Computed values

| Formula | Space group | System | Theory | Remark | Result |
|---|---|---|---|---|---|
| otherwise H-terminated Si(111) | - | reaction Si3H8(g) → Si2H5* + SiH3* (dissociative adsorption) at two neighbouring top atoms (bare Si and bare Si), surface cell area 1.15 nm² | r2SCAN+rVV10 | - | change in activation energy on including ZPE, with the adsorbed state as the initial state -0.04 eV; ΔZPE of the transition state relative to the separated reactants -0.03 eV; zero-point vibrational energy (ZPVE) correction to the adsorption energy of the reactant before it reacts 0.01 eV; ΔE_ZPE of the product state, referenced to the separated reactants 0.05 eV |
| intergranular diffusion of F along the Σ5 (310)[001] symmetrical tilt boundary in fcc Ir | - | - | DFT-r2SCAN | this method missed its lab check | E_seg relative to the most stable bulk Ir site (negative = bound) -1.74 eV |
| hydrogenated amorphous silicon, with 10% H (modelled as H12Si108) | - | reaction Si-Si + HCl → Si-Cl + H-Si of one molecule with one Si-Si bond, mean over 2 typical bonds | PBE0-D3(BJ) on r2SCAN+rVV10 geometries | barely checked against measurements; a learned potential made the glass; probably about 0.2 eV too low, to judge by coupled cluster on molecules; many such bonds gave no path; the molecule may have easier ways to react; at some sites the attacked bond doesn't fully break | activation energy Ea from the lowest-energy pre-reaction state at the bond 0.30 eV |
| amorphous InGaZnO_x (In/Ga/Zn molar ratio 5/1/6) | - | mean spectrum of 8 random O atoms, non-defective cell, melt-quench realization 5, spectrum broadened by 1 eV, photon energies calibrated using the experimental ZnO peak | r2SCAN with a full core hole | not checked against measurements; a learned potential made the glass | maximum cross-section σ_max of the 1st of 2 O K-edge absorption peaks 0.83 Mb; peak absorption cross section at the oxygen K edge (2nd peak out of 2) 0.77 Mb |
| hexagonal lanthanum sesquioxide | P-3m1, no. 164 | complex formed by zirconium incorporated on the lanthanum sublattice and hafnium incorporated on the lanthanum sublattice, lowest-energy configuration for each charge state | DFT-HSE06 | not checked against measurements | change in defect formation energy at -1.5% volumetric strain under hydrostatic deformation, charge state 0 -58 meV; change in defect formation energy at +1.5% volumetric strain under hydrostatic deformation, charge state 0 22 meV; change in defect formation energy at -2% biaxial strain in the (001) plane for charge state 0 -442 meV; change in defect formation energy at +2% biaxial strain in the (001) plane for charge state 0 266 meV; formation energy at -1% strain under [100] uniaxial stress relative to the unstrained crystal, charge state 0, energetically most favourable orientation -85 meV; formation energy at +1% strain under [100] uniaxial stress relative to the unstrained crystal, charge state 0, energetically most favourable orientation -64 meV |
| α-aluminum(III) oxide | R-3c, no. 167 | rhodium incorporated on the aluminum sublattice, charge -1, spin 1/2, about C1 symmetry, nucleus: O with 3 Al at 1.81 to 1.94 Å and 1 Rh at 2.03 Å, 2.03 Å from the atom with the most spin, mean of 2 alike | DFT-HSE06 | - | p-projected spin magnetization within the atom's PAW sphere 0.004 electrons |
| wurtzite GaN | P63mc | Ag on Ga's site, charge 0, spin 1, about Cs symmetry, nucleus: N with 3 Ga at 1.89 to 1.92 Å and 1 Ag at 2.13 Å, 3.49 Å from the atom with the most spin, mean of 2 alike | DD-PBE0 on HSE06 geometries | - | isotropic part of the nitrogen-14 hyperfine tensor 4.34 MHz; dipolar hyperfine coupling T of ¹⁴N (A∥ = A_iso + 2T) 3.86 MHz; e²Qq/h (¹⁴N) -0.82 MHz; local spin population from Voronoi analysis 0.181 electrons |
| W/o-ZrO2/W stack in short circuit ((001)-oriented Pca2_1 film, (110)-oriented metal) | - | 8 cation planes thick, bcc W strained to fit the film, abrupt single-domain model, polarization counted from cubic fluorite, with 1/2 H added for each outermost cation at its top interface, polarized toward the top interface, at the interface that the polarization points toward | r2SCAN+rVV10 | not checked against measurements | surface density of contacts between the film's H and the electrode's W 5.0 per nm²; minimum H(film)–W(electrode) interatomic distance d_min 1.77 Å; mean contact distance d(H_film–W_electrode) 1.84 Å; surface density of contacts between the film's O and the electrode's W 8.8 per nm²; minimum O(film)–W(electrode) interatomic distance d_min 2.03 Å; mean contact distance d(O_film–W_electrode) 2.11 Å |
| wurtzite ZnO with Cd on 8.33% of the cation sites | - | (0001) film at 0% biaxial strain, one quasi-random Zn44Cd4O48 cell | DFT-PBEsol | not checked against measurements | cell length a 3.259 Å; c-axis length 5.252 Å |
| amorphous InGaO_x (In/Ga = 2/1) | - | Ga atom (neighbours O at 1.84, 1.89, 1.99, 2.02, 2.11 and 2.24 Å; nearest metal Ga at 2.90 Å; 2.59 Å from the defect) at interstitial H (charge +1; as a hydroxyl; nearest metals Ga at 2.6 Å, In at 2.7 Å, In at 2.8 Å, In at 2.8 Å and Ga at 3.1 Å) | DFT-r2SCAN | not checked against measurements; a learned potential made the glass; without the cell's charged background, about 0.2 eV higher per unit of positive charge; with the core hole its sign may differ | initial-state ΔBE(Ga 1s) vs. the Ga mean in the defect-free film 0.11 eV; initial-state Ga 1s core-level binding energy shift relative to the same atom in the defect-free structure 0.41 eV |
| alpha-quartz silicon(IV) oxide | - | complex formed by phosphorus incorporated on the silicon sublattice and boron incorporated on the silicon sublattice, total magnetic moment 1 μB for q = -1 and 0 μB for q = -2, metastable configuration at q = -1 | DFT-HSE06 | one charge is never the lowest (negative U); the pair isn't bound at some charges; such values missed their lab check | reorganisation energy λ for q = -1, starting at the q = -2 equilibrium geometry 2.93 eV; reorganisation energy λ for q = -2, starting at the q = -1 equilibrium geometry 2.82 eV |
| TiN (titanium(III) nitride) | Fm-3m, no. 225 | Mn on Ti's site at the coherent twin boundary through the cations on (111) | RPBE on r2SCAN geometries | not checked against measurements | E_seg at the site nearest the fault plane, negative for binding 0.060 eV; segregation energy at the lowest-energy site near the fault (negative = bound) -0.007 eV |